| compound | space group | theory | width of the energy range where the principal components of Re ε differ in sign [eV] | mean interband ε″ (800–2500 nm) |
|---|---|---|---|---|
| Zn6Mg6Sr | Immm | DFT-r2SCAN | 0.00 | 62 |
| Y4Au3Sn | Pmm2 | DFT-r2SCAN | 0.00 | 32 |
| SnAu | I4/mmm | DFT-r2SCAN | 0.00 | 49 |
| La2MgPd4Al3 | P-4m2 | DFT-r2SCAN | 0.00 | 39 |
| Sr4Ir2In3 | C2/m | DFT-r2SCAN | 0.00 | 28 |
| Sc6MgAl | P4/mmm | DFT-r2SCAN | 0.00 | 38 |
| Y2ScRu5B2 | P4/mbm | DFT-r2SCAN | 0.00 | 47 |
| MnV2B2 | Immm | DFT-r2SCAN | 0.00 | 49 |